{"formula": "Heusler MnNi₂Sb", "sg": "Fm3̄m", "xc": "r²SCAN+rVV10", "average DOS within approximately ±0.2 eV of the Fermi level [states/eV per atom]": 0.482, "mean Fermi speed [10⁵ m/s]": 4.982, "spin polarisation in the vicinity of the Fermi level [%]": -14.81, "largest single-site spin moment (m_max) [μ_B]": 3.843}
{"formula": "NbP", "sg": "P6̄m2", "case": "(112̄0) facet, film thickness 8.3 Å", "xc": "GGA-PBEsol", "average DOS within approximately ±0.2 eV of the Fermi level [states/eV per atom]": 0.529}
{"formula": "rock-salt TiN", "sg": "Fm-3m", "case": "(110) surface, 8.9 Å film", "xc": "DFT-LDA", "average DOS within approximately ±0.2 eV of the Fermi level [states/eV per atom]": 0.390}
{"formula": "VTaC2", "sg": "P4/mmm", "case": "(110) surface, 6.5 Å film", "xc": "GGA-PBE", "average DOS within approximately ±0.2 eV of the Fermi level [states/eV per atom]": 0.674}
{"formula": "SnSi₄C₃Ge₂", "sg": "P3m1", "xc": "GGA-PBEsol", "average DOS within approximately ±0.2 eV of the Fermi level [states/eV per atom]": 0.149}
{"formula": "TiNbO₄", "sg": "I4̄m2", "case": "(100) facet, film thickness 5.9 Å", "xc": "BLYP", "average DOS within approximately ±0.2 eV of the Fermi level [states/eV per atom]": 0.376, "largest single-site spin moment (m_max) [μ_B]": 0.001}
{"formula": "RbC₈", "sg": "P6/mmm", "case": "(101̄0) facet, film thickness 8.5 Å", "xc": "PW91", "average DOS within approximately ±0.2 eV of the Fermi level [states/eV per atom]": 0.467}
{"formula": "PtPdSi₂", "sg": "Pmc2₁", "xc": "GGA-PBE", "average DOS within approximately ±0.2 eV of the Fermi level [states/eV per atom]": 0.254, "Hill shear modulus [GPa]": 67.67, "Young's modulus E in the Hill approximation [GPa]": 178.2}
{"formula": "ZrTaN₂", "sg": "P3̄m1", "case": "(101̄0) facet, film thickness 5.2 Å", "xc": "GGA-PBEsol", "average DOS within approximately ±0.2 eV of the Fermi level [states/eV per atom]": 0.697}
{"formula": "Pb3SiC2", "sg": "P3m1", "case": "sheet, 1 layer", "xc": "DFT-LDA", "remark": "doubtful", "average DOS within approximately ±0.2 eV of the Fermi level [states/eV per atom]": 0.281}
{"formula": "Ti5Te4", "sg": "I4/m", "xc": "optB88-vdW", "average DOS within approximately ±0.2 eV of the Fermi level [states/eV per atom]": 0.779}
{"formula": "WMoSi₄", "sg": "Cmme", "case": "(110) facet, film thickness 7.8 Å", "xc": "GGA-PBEsol", "average DOS within approximately ±0.2 eV of the Fermi level [states/eV per atom]": 0.453}
{"formula": "3C-Ag", "case": "(001) facet, film thickness 10.1 Å", "xc": "GGA-PBEsol", "average DOS within approximately ±0.2 eV of the Fermi level [states/eV per atom]": 0.257}
{"formula": "Zr₃Ti₂N₅", "sg": "C2/m", "case": "(100) facet, film thickness 14.2 Å", "xc": "GGA-PBE", "average DOS within approximately ±0.2 eV of the Fermi level [states/eV per atom]": 0.478}
{"formula": "pyrite IrO₂", "case": "(110) facet, film thickness 6.9 Å", "xc": "GGA-PBEsol", "average DOS within approximately ±0.2 eV of the Fermi level [states/eV per atom]": 0.602}
{"formula": "WC-type TaN", "case": "(112̄0) facet, film thickness 10.2 Å", "xc": "LDA (VWN)", "average DOS within approximately ±0.2 eV of the Fermi level [states/eV per atom]": 0.434}
{"formula": "NiAgIn₄", "sg": "I422", "case": "(100) facet, film thickness 6.8 Å", "xc": "GGA-PBEsol", "average DOS within approximately ±0.2 eV of the Fermi level [states/eV per atom]": 0.486}
{"formula": "LaGaSb₂", "sg": "C222₁", "case": "(110) facet, film thickness 12.8 Å", "xc": "r²SCAN", "average DOS within approximately ±0.2 eV of the Fermi level [states/eV per atom]": 0.371}
{"formula": "CuAl", "sg": "R3̄m", "case": "(112̄0) facet, film thickness 5.5 Å", "xc": "GGA-PBEsol", "remark": "doubtful", "average DOS within approximately ±0.2 eV of the Fermi level [states/eV per atom]": 0.454}
{"formula": "PtCuAl₃", "sg": "P3m1", "case": "(112̄0) facet, film thickness 6.4 Å", "xc": "GGA-PBE", "average DOS within approximately ±0.2 eV of the Fermi level [states/eV per atom]": 0.342}
{"formula": "Ti₃SnS₈", "sg": "P3̄m1", "case": "two-dimensional crystal, layer count 1", "xc": "PBE+D3(BJ)", "remark": "doubtful", "average DOS within approximately ±0.2 eV of the Fermi level [states/eV per atom]": 0.072}
{"formula": "ZrCoNiSi2", "sg": "I-4m2", "case": "(100) surface, 5.6 Å film", "xc": "DFT-LDA", "average DOS within approximately ±0.2 eV of the Fermi level [states/eV per atom]": 0.995, "spin polarisation in the vicinity of the Fermi level [%]": -2.20, "largest single-site spin moment (m_max) [μ_B]": 0.109}
{"formula": "tetragonal WSi₂", "xc": "optB88-vdW", "average DOS within approximately ±0.2 eV of the Fermi level [states/eV per atom]": 0.081}
{"formula": "PtCuAl", "sg": "Ima2", "case": "(010) facet, film thickness 6.5 Å", "xc": "GGA-PBE", "average DOS within approximately ±0.2 eV of the Fermi level [states/eV per atom]": 0.414}
{"formula": "SrSnP", "case": "slab model of the (001) surface, thickness: approx. 9 Å, indexing: ordered cell, substitution: Pb for outermost Sn", "xc": "GGA-PBEsol", "average DOS within approximately ±0.2 eV of the Fermi level [states/eV per atom]": 0.568}
{"formula": "NbWSe4", "sg": "Cm", "case": "sheet, 2 layers", "xc": "DFT-LDA", "average DOS within approximately ±0.2 eV of the Fermi level [states/eV per atom]": 0.554}
{"formula": "TiMo", "sg": "Cmmm", "xc": "PBE+rVV10L", "average DOS within approximately ±0.2 eV of the Fermi level [states/eV per atom]": 1.225, "mean Fermi speed [10⁵ m/s]": 4.358}
{"formula": "TiSnSe₄", "sg": "C2/m", "case": "two-dimensional crystal, layer count 1", "xc": "DFT-LDA", "average DOS within approximately ±0.2 eV of the Fermi level [states/eV per atom]": 0.221}
{"formula": "HgIn2", "sg": "I4/mmm", "case": "(100) surface, 5.1 Å film", "xc": "GGA-PBEsol", "average DOS within approximately ±0.2 eV of the Fermi level [states/eV per atom]": 0.461}
{"formula": "alpha-Sr₂CrO₄", "sg": "I4/mmm", "xc": "GGA-PBEsol", "average DOS within approximately ±0.2 eV of the Fermi level [states/eV per atom]": 0.393, "spin polarisation in the vicinity of the Fermi level [%]": 95.25, "largest single-site spin moment (m_max) [μ_B]": 1.774}
{"formula": "NbSnS₄", "sg": "P2/m", "case": "two-dimensional crystal, number of layers: 3", "xc": "optB88-vdW", "average DOS within approximately ±0.2 eV of the Fermi level [states/eV per atom]": 0.424}
{"formula": "LiCrRu₂", "sg": "Fm3̄m", "case": "(110) facet, film thickness 10.3 Å", "xc": "DFT-LDA", "remark": "doubtful", "average DOS within approximately ±0.2 eV of the Fermi level [states/eV per atom]": 0.986}